r2SCAN run on Pt4CuGa (C2/m) finished: ε′(633 nm) = -10, ε2 at 633 nm = 19
r2SCAN run on SnAg2YS4 (P2/m) finished: ε′(633 nm) = 10, ε2 at 633 nm = 6.8
r2SCAN run on Pt5Mg2Si (Pbam) finished: ε′(633 nm) = -11, ε2 at 633 nm = 32
r2SCAN run on Al2AuPd2 (P4/mbm) finished: ε′(633 nm) = 5.1, ε2 at 633 nm = 15
r²SCAN+rVV10 run on BaCaSb4 (Pm) finished: ε′(633 nm) = 12, ε2 at 633 nm = 16
r2SCAN run on Co3La (R-3m) finished: ε′(633 nm) = 5.2, ε2 at 633 nm = 24
r2SCAN run on AlAg5Pd6 (Cmmm) finished: ε′(633 nm) = -9.0, ε2 at 633 nm = 17
r2SCAN run on Y3Pd2AgIn3 (P-62m) finished: ε′(633 nm) = 0.72, ε2 at 633 nm = 21
r2SCAN run on AuZr2 (C2/m) finished: ε′(633 nm) = -1.8, ε2 at 633 nm = 23
r2SCAN run on ScCaB12 (P4/mmm) finished: ε′(633 nm) = 9.5, ε2 at 633 nm = 5.3
r2SCAN run on GaLaCa (Cmcm) finished: ε′(633 nm) = -1.7, ε2 at 633 nm = 16
r2SCAN run on Ga2CuY2Ge (P-6m2) finished: ε′(633 nm) = 0.25, ε2 at 633 nm = 14
r2SCAN run on HfZrC (C2/m) finished: ε′(633 nm) = -2.1, ε2 at 633 nm = 13
r²SCAN+rVV10 run on Au4Sr3Sb4 (Immm) finished: ε′(633 nm) = 5.7, ε2 at 633 nm = 16
r2SCAN run on PtPdTa2 (Cmmm) finished: ε′(633 nm) = -8.6, ε2 at 633 nm = 24
r2SCAN run on Ir4La2As3P (P-4m2) finished: ε′(633 nm) = 7.3, ε2 at 633 nm = 19
r2SCAN run on ScRhSi3 (Cmmm) finished: ε′(633 nm) = 5.9, ε2 at 633 nm = 15
r2SCAN run on AlPt7Sr2P3 (I-4m2) finished: ε′(633 nm) = -0.76, ε2 at 633 nm = 20
r2SCAN run on Cu2Zr (P6/mmm) finished: ε′(633 nm) = -17, ε2 at 633 nm = 28
r2SCAN run on Ag3Mg2La3 (P63/mcm) finished: ε′(633 nm) = -11, ε2 at 633 nm = 16
r2SCAN run on Pt2NiLa4 (C2/m) finished: ε′(633 nm) = -0.93, ε2 at 633 nm = 16
r²SCAN+U run on Mn2La2RaO7 (I4/mmm) finished: ε′(633 nm) = 1.4, ε2 at 633 nm = 1.9
r2SCAN run on NbHf2B6 (P6/mmm) finished: ε′(633 nm) = 0.77, ε2 at 633 nm = 13
r2SCAN run on Ni3Ga2Al (P-3m1) finished: ε′(633 nm) = 1.2, ε2 at 633 nm = 7.2